Computed values

HfSn2O6 [P-31m] was studied in LC-ωPBE, where its calculated electronic band gap equals 10.66 eV.

Within r2SCAN+SOC, Sr2Y [R-3m] is found to have a calculated electronic band gap of 0.00 eV.

Experiment gives MgTe (phase not stated) a band gap of 3.5 eV (approximate). MgTe [P42/mnm] was studied in evGW@r2SCAN, where its calculated electronic band gap equals 4.46 eV.

Within DFT-HSE06, GaPTe2Se2 [P1] is found to have a calculated electronic band gap of 1.42 eV.